Task: estimate the HSEsol result for HgInSbSe [R3m].
Answer: calculated E$_{gap}$ 0.00 eV

Task: estimate the HSE06 result for AuPt$_4$Hf$_5$ [P4/mmm].
Answer: enthalpy of formation -0.93 eV/atom

Q: What does TASK give for B$_2$PAs [I$\bar{4}$2d] (+0.8% uniaxial strain along [001])?
A: The average electron effective mass is 0.28 m₀.

Task: estimate the PBEsol+SOC result for FeTaTe$_2$ [P3m1] (spins up-up-down) (remark: doubtful: it includes the strain energy of another functional's geometry).
Answer: energy relative to the FM-initialized state -9.823 meV per Fe atom

Q: What does r2SCAN give for C$_{10}$H$_8$I$_2$N$_2$Pt [C2/c] (at 6 GPa) (remark: doubtful)?
A: The average electron effective mass is 2.46 m₀.

Task: estimate the PBE+U result for Ni$_2$BaGe$_2$O$_8$ [P$\bar{3}$].
Answer: largest atomic spin magnetic moment 2.120 μ_B

Q: What does r2SCAN+D3(BJ) give for XeN$_2$O$_4$F$_2$ [P$\bar{1}$]?
A: The isotropic shear modulus μ (Hill approximation) is 7.02 GPa, the VRH-averaged elastic modulus E is 17.41 GPa and the Poisson's ratio from the Hill-averaged bulk and shear moduli is 0.240.

Q: What does r2SCAN give for Mg$_4$As$_2$N [I4/mmm]?
A: The average volume per atom is 16.7 Å³ per atom.

Q: What does MACE-MPA-0 (machine-learned potential) give for Ru$_3$Cr$_5$ [Cmmm]?
A: The isotropic shear modulus μ (Hill approximation) is 52.86 GPa, the VRH-averaged elastic modulus E is 144.6 GPa, the Poisson's ratio from the Hill-averaged bulk and shear moduli is 0.368, the longitudinal sound velocity v$_l$ (polycrystalline) is 5.255 km s⁻¹, the polycrystalline shear wave velocity is 2.403 km s⁻¹ and the θ$_D$ from the mean sound velocity is 345.0 K.

Task: estimate the HSE06+D3 result for NaTaI6 [C2/m].
Answer: a 7.593 Å, unit-cell parameter b 12.51 Å, c-axis lattice parameter 7.345 Å, crystallographic density D$_x$ 4.877 g/cc, average nearest-neighbor distance ⟨d$_{NN}$⟩ 2.786 Å and angle between the a and c axes of the conventional cell 109.6 deg

Task: estimate the HSE06 result for TiMnAgSe$_4$ [C2/m] (on the lattice of AgMnTiS4).
Answer: calculated E$_{gap}$ 0.00 eV

Task: estimate the SevenNet-l3i5 (machine-learned potential) result for dicobalt arsenide [I4/mmm].
Answer: compression modulus 155 GPa

Q: What does rev-vdW-DF2+SOC give for InCu$_2$U$_2$ [P4/mbm] (remark: not the ground state)?
A: The density of states N(E) averaged over approximately E$_F$ ± 0.2 eV is 2.097 states/eV per atom, the largest atomic spin magnetic moment is 2.315 μ_B and the highest atom-resolved orbital moment m$_L$ in absolute value is 1.386 μ_B.

Task: estimate the HSE06 result for TeSeO$_4$ [Ima2].
Answer: calculated E$_{gap}$ 4.13 eV

Q: What does r2SCAN give for Ba2TiSnS6 [P4mm] (-0.8% biaxial strain in the (001) plane)?
A: The out-of-plane strain ε$_⊥$ for the (001) orientation is 1.590 %.

Task: estimate the rev-vdW-DF2 result for Nb$_3$TeI$_7$ [P3m1] (-0.8% uniaxial strain along [11-20]) (remark: doubtful).
Answer: hole effective mass (harmonic mean over directions) 2.209 m₀